DFT results

Crystal & Space group & System & Theory & Remark & Result \\
\hline
InGaZnO$_4$ & P2/m & pair made of the O self-interstitial and Sn incorporated on the Ga sublattice, cation-ordered supercell, global-minimum configuration found per charge state & r²SCAN & not checked against measurements & lowest principal value of the elastic dipole (positive if it expands the crystal) (charge -1, Fermi level at the valence band top) 13.9 eV; middle principal value of the elastic dipole (positive if it expands the crystal) (charge -1, Fermi level at the valence band top) 22.0 eV; highest principal value of the elastic dipole (positive if it expands the crystal) (charge -1, Fermi level at the valence band top) 23.7 eV \\
the gas-phase oxidative addition Ir(CH2CHCH2)(CO)2 + HCl → IrH(CH2CHCH2)Cl(CO)2 & - & - & r²SCAN-D4//ωB97X-D3(BJ) & the same calculation in ωB97M-V missed its lab check on transition metals' reaction enthalpies; the path may end in a higher isomer of the product & reaction enthalpy at 298 K -76.2 kJ/mol \\
reaction Cu(dmap)2* → Cu(CH3N(CH3)CH2C(CH3)O)(dmap)* + H* on Al-terminated θ-CuAl2(001) precovered with 5.5 CH3 per nm² & - & 1.83 nm² cell, dmap: 1-dimethylamino-2-propoxide & optB88-vdW//rev-vdW-DF2 & the same calculation in rev-vdW-DF2 missed its lab check on clean surfaces' barriers; the surface itself rearranges; the layer rearranges into a higher form than its reference, and a lower one may exist & activation barrier from the adsorbed reactant 1.92 eV; energy of the transition state relative to the gas-phase reactant -2.04 eV \\
Ga in place of one Pd atom 2.3 Å below the Pd(111) surface & - & - & RPBE on rescaled rev-vdW-DF2 geometries & the same calculation in rev-vdW-DF2 missed its lab check on pure metals & substitution energy (Ga taken from gaseous GaH3 minus 3/2 H2, Pd returned to solid Pd) -3.31 eV; segregation energy (from the like site 4.5 Å deep, negative if this site is favored) -0.09 eV \\
wurtzite ZnO & P6$_3$mc & N interstitial, total magnetization (μB): 0 for q = +3, 1 for q = +2 & HISS & the same atoms are lower as another defect; one charge is never the lowest (negative U); such values missed their lab check & vertical emission energy if radiative (electron capture at charge +3) 0.72 eV; vertical photoionization energy (hole release from charge +3) 2.74 eV \\
4H-SiC & P63mc & Ir on Si's site, on the hexagonal site of Si, net spin 0 μB at charge +1 and 1 μB at charge 0 & HSE06 & - & transition level above valence band (+1/0) 1.77 eV; transition level below conduction band (+1/0) 1.37 eV \\
reaction of adsorbed hfac with adsorbed HCOOH to give adsorbed Hhfac and adsorbed HCOO on Cu(111) & - & Hhfac: hexafluoroacetylacetone (enol), hfac: hexafluoroacetylacetonate & harmonic transition-state theory on optB88-vdW//rev-vdW-DF2 & the same calculation in rev-vdW-DF2 missed its lab check on barriers & log10 of the forward rate constant in s⁻¹ (200 °C, per site at unit coverages) 11.5; log10 of the forward rate constant in s⁻¹ (300 °C, per site at unit coverages) 11.4; log10 of the forward rate constant in s⁻¹ (400 °C, per site at unit coverages) 11.3; log10 of the backward rate constant in s⁻¹ (300 °C, per site at unit coverages) 9.8 \\
reaction Ru(C2H5)Cp(CO)2(g) + 7 NH3(g) → Ru(s) + 7 HCN(g) + 2 CO(g) + 12 H2(g) & - & - & rev-vdW-DF2 & this method missed its lab check, putting depositions too far uphill & electronic reaction energy 16.78 eV; reaction free energy with each gas at 1 bar (200 °C) 5.60 eV; reaction free energy with each gas at 1 bar (300 °C) 3.86 eV; reaction free energy with each gas at 1 bar (400 °C) 2.10 eV \\
iPr-dad adsorbed on Co/Si-terminated CoSi(100) & - & iPr-dad: 1,4-diisopropyl-1,4-diazabutadiene & rev-vdW-DF2 & this method missed its lab check & adsorption energy (negative if bound) -2.80 eV; formation energy (against CH4(g), NH3(g) and H2(g)) 5.50 eV \\
model 2 of a 4H-SiC slab with SiO$_2$-covered polar surfaces & - & Si atom (bonded to 4 C at 1.78 to 1.94 Å; 1.8 Å from the defect's centre; 1.3 Å into the 4H-SiC from the interface at the C face (000-1) of 4H-SiC) at a C dangling bond (backed by three Si) (charge -1; 0.8 Å into the 4H-SiC from the interface at the C face (000-1) of 4H-SiC) in a stack & PBEsol ΔSCF on HSE06 geometries & atoms' shifts narrowly missed their lab check; one small model of the interface; the frozen core made Si's shifts 12% too large in test molecules & core-level Si 2p binding-energy shift (relative to the same atom without the defect) -0.93 eV; initial-state part of the Si 2p shift (relative to the same atom without the defect) -0.89 eV; final-state (screening) part of the Si 2p shift (relative to the same atom without the defect) -0.04 eV \\
AlMe3 adsorbed on bare monoclinic HfO2(001) & - & coverage 0.95 per nm², reacted: split into AlC2H6 (on Hf and O) and CH3 (on Hf), 1 Al-C bond opened & RPBE-D3//r²SCAN+rVV10 & not checked against measurements; counts from the monomer, though the vapour can be largely dimers; the surface is metastable, as it has a lower form; other products may be lower & reactive adsorption energy from the gas (negative if exothermic) -2.86 eV \\
bixbyite Y$_2$O$_3$ & - & W incorporated on the Y sublattice, lattice site of multiplicity 8 and Wyckoff letter a, bonded to 6 O, bond lengths averaging 2.28 Å & r²SCAN with HSE06 band edges & the carriers may be the host's own; a charge may not be stable & lowest stable charge -1 e \\